First-principles data

Fe2PtNi5 in P4/mmm, +1% uniaxial strain along [001], other dimensions held by DFT-PBEsol → net magnetization 1.17 μ_B/atom
cubic perovskite KNiF3 in Pm-3m, +1.5% biaxial strain in the (001) plane, other dimensions held by MACE-MPA-0 (machine-learned potential) (remark: not the ground state; without LO-TO splitting) → highest-frequency Γ mode without LO–TO splitting 389 1/cm; vs lab value: unstrained KNiF3 (cubic perovskite, Pm-3m): highest zone-centre phonon 446 cm⁻¹ (infrared-active stretching mode, infrared spectroscopy)